Relaxed structures from a DFT study of interstitial H in amorphous In-La oxide (In:La = 5:1)

They can include metastable forms and reference structures, such as a clean host or a free molecule. Learned potentials proposed many of the starting structures, and made any amorphous part.

A periodic cell (In50La10O90), relaxed in r2SCAN:
150
Lattice="12.7998 0 0 0 12.7998 0 0 0 12.7998" pbc="T T T"
O 11.74 3.701 0.002
In 10.933 1.839 0.138
O 12.336 8.138 0.085
La 1.732 2.982 0.253
In 1.397 6.607 0.252
In 0.827 12.286 0.482
In 8.003 0.539 0.859
O 9.479 6.062 0.955
O 4.361 8.819 1.109
O 9.895 12.203 1.053
O 6.308 1.661 1.308
O 4.155 11.418 1.32
O 3.83 2.851 1.378
O 2.112 0.766 1.519
O 12.27 0.893 1.461
In 11.18 4.986 1.468
In 4.855 6.843 1.517
O 0.97 10.061 1.484
In 5.964 10.285 1.482
In 4.25 0.697 1.622
O 9.457 2.017 1.647
O 2.958 5.989 1.587
O 12.789 6.312 1.806
In 9.127 10.394 1.939
O 6.793 6.125 2.027
O 10.326 8.599 2.009
O 7.309 11.812 2.072
In 2.921 10.02 2.158
In 12.422 8.572 2.336
O 7.478 9.091 2.424
La 7.483 3.467 2.484
O 0.965 3.626 2.455
In 10.645 0.52 2.819
In 3.217 4.205 2.869
In 1.041 1.517 3.206
La 8.789 7.16 3.198
O 5.316 4.129 3.388
O 10.913 5.061 3.469
O 9.597 11.764 3.643
O 4.794 0.492 3.687
O 5.212 10.679 3.718
In 0.297 5.313 3.75
O 4.716 7.411 3.771
O 11.877 9.823 4.029
O 1.695 12.391 3.963
O 0.495 7.472 4.15
In 6.778 12.348 4.066
O 11.94 1.399 4.163
O 7.585 1.574 4.198
O 2.719 2.501 4.185
O 2.546 9.677 4.212
O 8.045 4.941 4.277
O 2.372 5.333 4.451
In 6.07 5.849 4.458
In 2.656 7.456 4.492
In 3.638 11.808 4.63
In 6.022 9.126 4.748
In 0.53 11.023 4.891
La 5.093 2.413 5.103
O 7.228 7.559 5.237
O 7.583 10.673 5.24
O 10.028 7.237 5.282
O 12.689 4.364 5.62
In 11.852 8.373 5.595
In 9.765 11.088 5.552
La 10.014 4.832 5.699
In 1.865 3.316 5.871
O 5.152 4.927 6.06
O 11.735 11.945 6.064
O 6.15 0.236 6.241
In 11.667 1.217 6.253
In 8.142 1.502 6.271
O 10.007 2.502 6.431
O 2.99 7.591 6.537
O 2.837 11.72 6.533
O 0.66 9.814 6.613
O 4.993 9.849 6.573
O 0.755 1.793 6.788
O 3.575 2 6.777
O 10.338 9.534 6.758
O 6.743 2.86 6.937
In 8.74 7.956 6.932
In 2.741 9.662 6.99
O 8.881 12.45 6.983
In 6.872 11.288 7.195
O 12.301 7.304 7.265
O 2.079 4.649 7.436
In 3.808 5.831 7.393
In 0.102 5.351 7.472
O 8.445 5.822 7.486
In 2.202 0.572 7.635
In 6.624 4.805 7.717
O 7.393 9.346 7.98
O 10.947 4.86 8.053
O 5.626 6.67 8.152
In 5.355 8.691 8.277
La 11.984 10.901 8.3
O 11.158 0.838 8.442
La 5.298 1.706 8.537
In 10.526 2.929 8.703
O 4.792 4.05 8.754
O 8.589 2.072 8.992
O 9.572 7.912 8.97
O 3.255 9.129 8.969
O 0.926 12.346 9.017
In 9.078 0.065 9.159
In 11.62 7.564 9.217
O 7.063 12.121 9.156
O 3.023 1.499 9.377
O 0.459 6.096 9.457
O 3.338 6.191 9.565
O 12.591 3.102 9.699
In 9.085 5.97 9.686
In 1.9 7.663 9.695
La 2.468 3.913 9.761
O 0.166 9.082 9.777
O 9.974 11.083 9.785
O 7.181 5.003 9.937
In 12.612 1.007 10.06
O 4.46 11.718 10.106
In 5.326 6.156 10.285
O 5.755 8.375 10.31
O 9.839 4.06 10.485
La 7.941 9.42 10.488
O 6.236 1.947 10.727
In 7.943 3.131 10.73
In 2.898 0.061 10.914
In 12.015 4.753 10.9
O 10.938 6.547 10.957
In 6.144 12.509 11.131
O 10.792 0.893 11.168
O 8.377 7.255 11.469
La 4.14 9.748 11.457
O 3.613 3.618 11.605
O 8.207 0.038 11.659
O 1.142 1.081 11.688
O 1.121 4.965 11.839
O 2.161 8.111 11.769
In 10.204 11.637 11.831
In 0.583 9.633 11.879
O 2.157 11.124 11.948
O 12.238 11.347 12.011
O 6.323 10.556 12.143
O 4.456 0.709 12.265
O 5.472 6.222 12.346
In 5.26 2.779 12.476
O 9.371 9.764 12.47
In 10.234 7.809 12.637
O 7.326 3.796 12.702
In 7.5 5.903 12.783
